compound	space group	case	functional	result
Ag1 Cu1 Ge1 Hg1 Se4	Ama2	-1.2% uniaxial strain along [100]	r²SCAN	mean density of states in a window of roughly ±0.4 eV centred on EF 0.375 states/eV per atom; strain-induced change in total energy 0.330 meV atom⁻¹; uniaxial stress σ (positive in tension) -0.415 GPa
C2 Ge5 Si6 Sn1	R3m	at 6 GPa	TM	mean density of states in a window of roughly ±0.4 eV centred on EF 0.086 states/eV per atom
Co6 Fe5 Mn1	Cmmm	-	HSE06	mean density of states in a window of roughly ±0.4 eV centred on EF 0.456 states/eV per atom; electron spin polarization in an energy window around EF -59.11 %; largest atomic spin magnetic moment 3.653 μ_B
S2 Se1 Sn2 Te1	Pmc21	-	r2SCAN+D3(BJ)	mean density of states in a window of roughly ±0.4 eV centred on EF 0.115 states/eV per atom
Te8 Ti1 W1 Zr2	C2/m	-4.5% biaxial strain in the (100) plane	rev-vdW-DF2	mean density of states in a window of roughly ±0.4 eV centred on EF 0.602 states/eV per atom; average in-plane stress (tensile positive) -4.446 GPa
Ga1 In3 Pd1 Sr1	Cm	-1.5% uniaxial strain along [010], other dimensions held	HSE06	mean density of states in a window of roughly ±0.4 eV centred on EF 0.328 states/eV per atom; strain-induced change in total energy 1.818 meV atom⁻¹; uniaxial stress σ (positive in tension) -1.636 GPa
Co1 Cr6 Nb2 Ni1 Zr2	P2/m	on the lattice of Ta2Nb2Cr6CoNi	SCAN+rVV10	mean density of states in a window of roughly ±0.4 eV centred on EF 1.159 states/eV per atom
Sc6AsS4	Cmcm	-	BEEF-vdW	mean density of states in a window of roughly ±0.4 eV centred on EF 0.617 states/eV per atom
LaMnSiN	P4/nmm	spins ferromagnetic	HSE12	mean density of states in a window of roughly ±0.4 eV centred on EF 0.290 states/eV per atom; electron spin polarization in an energy window around EF -5.87 %; largest atomic spin magnetic moment 3.382 μ_B
Mo1 Pt4 S6 Se4	P3m1	-	HSE06	mean density of states in a window of roughly ±0.4 eV centred on EF 0.106 states/eV per atom
Co3 Ni1 Rh1	Imm2	-	PBEsol	mean density of states in a window of roughly ±0.4 eV centred on EF 1.333 states/eV per atom; largest atomic spin magnetic moment 1.672 μ_B
Au1 Ba2 Co1 N2	Pmmm	-	PBEsol	mean density of states in a window of roughly ±0.4 eV centred on EF 0.448 states/eV per atom; largest atomic spin magnetic moment 0.815 μ_B